Calculated properties

At the HSE06 level, AlScBi2O6 (space group R3) (remark: doubtful: it includes the strain energy of another functional's geometry) shows an energy of mixing from BiAlO3 and BiScO3 in the R3c structure of 12.71 meV/atom.